First-principles data

Within vdW-DF2, KCuH₃ in No. 139 (lattice fixed to that of KAuH₃) is found to have a calculated band gap E_g of 1.7 eV.

Within GW (G₀W₀@HSE06), TiSn₃S₇Se in No. 160 (ε_[0001] = -1%, uniaxial) is found to have a calculated band gap E_g of 1.5 eV.

LaAu2Cd2 in I4/mmm was studied in HSE, where its calculated band gap E_g equals 0.0 eV.

ordered Hf₀.₅Ti₀.₅As₀.₅Sb₀.₅ in No. 156 (38% unlike-species pairs, P3m1 ordering) was studied in HSE12, where its calculated band gap E_g equals 0.0 eV.